DFT results

HSE predicts that a pair made of Al-site Si and N-site S (Si_Al–S_N) in wurtzite AlN (P6_3mc) (charge-state-specific ground-state geometry) (remark: the pair may not be bound; not checked against measurements) has a transition level above the valence band top at a hydrostatic volume change of -1.5% (+2/+1) of 4.198 eV, a transition level above the valence band top at a hydrostatic volume change of +1.5% (+2/+1) of 4.148 eV, a transition level above the valence band top at -2% biaxial strain in the (001) plane (+2/+1) of 4.293 eV, a transition level above the valence band top at +2% biaxial strain in the (001) plane (+2/+1) of 4.033 eV, a transition level above the valence band top at -1% strain under uniaxial stress along [100] in the most favourable orientation (+2/+1) of 4.199 eV and a transition level above the valence band top at +1% strain under uniaxial stress along [100] in the most favourable orientation (+2/+1) of 4.146 eV. HSE gives a pair made of Si-site Sn and O-site S (Sn_Si–S_O) in alpha-quartz SiO2 (charge-state-specific ground-state geometry) (remark: the supercell may bias an open shell's anisotropy; not checked against measurements) a transition level above the valence band top at a hydrostatic volume change of -1.5% (0/-1) of 6.089 eV, a transition level above the valence band top at a hydrostatic volume change of +1.5% (0/-1) of 6.023 eV, a transition level above the valence band top at -2% biaxial strain in the (001) plane (0/-1) of 6.123 eV, a transition level above the valence band top at -1% strain under uniaxial stress along [100] in the most favourable orientation (0/-1) of 6.070 eV and a transition level above the valence band top at +1% strain under uniaxial stress along [100] in the most favourable orientation (0/-1) of 6.036 eV. HSE predicts that Mg on Si's site next to Mg on Si's site in 4H-SiC (P63mc) (in its lowest form at each charge) (remark: the spin is unsure; not checked against measurements) has a transition level above the valence band top at a hydrostatic volume change of -1.5% (0/-1) of 0.696 eV, a transition level above the valence band top at a hydrostatic volume change of +1.5% (0/-1) of 0.687 eV, a transition level above the valence band top at -2% biaxial strain in the (001) plane (0/-1) of 0.590 eV, a transition level above the valence band top at +2% biaxial strain in the (001) plane (0/-1) of 0.629 eV, a transition level above the valence band top at -1% strain under uniaxial stress along [100] in the most favourable orientation (0/-1) of 0.611 eV and a transition level above the valence band top at +1% strain under uniaxial stress along [100] in the most favourable orientation (0/-1) of 0.667 eV. HSE predicts that a pair made of Hf-site W and Hf-site Ga (W_Hf–Ga_Hf) in ordered Hf0.5Zr0.5O2 (Pc) (alloy with ordered site occupancies, energetically preferred defect structure taken separately for each charge) (remark: the supercell may bias an open shell's anisotropy; not checked against measurements) has a transition level above the valence band top at a hydrostatic volume change of -1.5% (0/-1) of 3.866 eV, a transition level above the valence band top at a hydrostatic volume change of +1.5% (0/-1) of 3.786 eV, a transition level above the valence band top at -2% biaxial strain in the (001) plane (0/-1) of 3.869 eV, a transition level above the valence band top at -1% strain under uniaxial stress along [100] (0/-1) of 3.799 eV and a transition level above the valence band top at +1% strain under uniaxial stress along [100] (0/-1) of 3.845 eV. HSE predicts that a pair made of Hf-site W and Hf-site Si (W_Hf–Si_Hf) in monoclinic HfO2 (P2_1/c) (charge-state-specific ground-state geometry) (remark: the supercell may bias an open shell's anisotropy; not checked against measurements) has a transition level above the valence band top at a hydrostatic volume change of -1.5% (+2/+1) of 3.195 eV, a transition level above the valence band top at a hydrostatic volume change of +1.5% (+2/+1) of 3.153 eV, a transition level above the valence band top at -2% biaxial strain in the (001) plane (+2/+1) of 3.299 eV, a transition level above the valence band top at +2% biaxial strain in the (001) plane (+2/+1) of 3.136 eV, a transition level above the valence band top at -1% strain under uniaxial stress along [100] (+2/+1) of 3.219 eV and a transition level above the valence band top at +1% strain under uniaxial stress along [100] (+2/+1) of 3.108 eV.